MACE-MPA-0 (machine-learned potential) run on hexagonal RuTiCN in P63mc finished: shear modulus (Hill average) = 73.22 GPa, Young's modulus (Hill average) = 194.7 GPa, elastic constant C11 = 309.2 GPa, elastic constant C12 = 130.9 GPa, elastic constant C13 = 121.4 GPa, elastic constant C33 = 353.3 GPa
GGA-PBE run on orthorhombic LaV5P3 in Cmcm finished: net moment = 0.00 μB/atom
LDA (VWN) run on trigonal ordered Cs0.5K0.5Br in P-3m1, +0.75% (0001) biaxial strain finished: theoretical band gap = 3.99 eV
LDA+U run on tetragonal Li2PbTiO4 in I-4m2, at 2 GPa finished: volume = 12.0 Å³/atom
GGA-PBEsol run on orthorhombic Pb2TiSnO6 in Amm2 finished: density = 8.557 g/cm³, mean distance to the nearest neighbour = 2.022 Å, lattice constant a = 7.920 Å, lattice constant b = 5.705 Å, lattice constant c = 5.815 Å, mean distance from the Pb site to its 12 nearest neighbours = 2.869 Å
GGA-PBEsol run on orthorhombic TaNb2C3 in Amm2 finished: density = 9.831 g/cm³, mean distance to the nearest neighbour = 2.253 Å, lattice constant a = 2.858 Å, lattice constant b = 3.026 Å, lattice constant c = 15.73 Å, mean distance from the C site to its 6 nearest neighbours = 2.257 Å
r²SCAN run on wurtzite CdTe finished: mean electron mass = 0.09 m_e; vs lab value: CdTe (F-43m): electron mass = 0.11 m_e (298 K)
GGA-PBE run on Ir4CdAlB4 in C2/m finished: density of states within about 0.2 eV of the Fermi level = 0.239 states/eV per atom
PBE+D3 run on Au3In2 in P-3m1, +1% biaxial strain in the (0001) plane finished: density of states within about 0.2 eV of the Fermi level = 0.293 states/eV per atom
r²SCAN run on In4GaP2As3 in R3m, +0.5% biaxial strain in the (11-20) plane (remark: doubtful: so small a gap may close between the k-points) finished: theoretical band gap = 0.07 eV
HSE06@PBE run on cubic SrF2 in Fm-3m finished: theoretical band gap = 9.10 eV
GGA-PBE run on monoclinic Ba4InNbO8 in C2/m finished: volume = 17.0 Å³/atom
GGA-PBE run on orthorhombic ordered Mg0.5Zn0.5Te0.25Se0.75 in Fmm2 finished: lowest optical phonon at the zone centre (negative if imaginary) = 63.74 cm⁻¹, mean electronic relative permittivity = 6.217, long-wavelength refractive index (mean over directions) = 2.493
GGA-PBEsol run on cubic ordered Na0.75Li0.25Cl in P-43m finished: static permittivity = 4.0
GGA-PBEsol run on wurtzite AlSb, +2.4% equibiaxial strain in (0001), other strain components zero finished: mean distance to the nearest neighbour = 2.703 Å, shortest distance from Sb to its first shell of neighbours = 2.703 Å, longest distance from Sb to its first shell of neighbours = 2.717 Å
r²SCAN run on orthorhombic Ba2SrTi3O9 in Cmmm, -2% (001) biaxial strain (remark: doubtful) finished: hole mass (harmonic mean over directions) = 1.180 m_e